{"formula": "Ni substitution for Si at the (131) TB of C54 TiSi2", "case": "substituting on the most compressed Si site, one solute atom per 0.73 nm², with a the shortest axis and c the longest", "xc": "r2SCAN", "remark": "not checked against measurements", "energy change on moving the solute from a substitutional site in bulk TiSi2 to the segregation site [eV]": -0.79}
{"formula": "Co substituting for Si at the coherent interface of C54 TiSi2(001) with O-terminated α-quartz SiO2(0001)", "case": "substituting for Si 0.4 Å from the interface plane, towards the SiO2, one solute atom per 0.59 nm², matched at 1:1 surface cells, rotated by 0.1°, SiO2 strained by -2.9% and -3.4%, with a the shortest axis and c the longest", "xc": "r2SCAN", "remark": "not checked against measurements; an idealized interface, with no sites tried inside the SiO2", "energy change on moving the solute from a substitutional site in bulk TiSi2 to the segregation site [eV]": -1.43}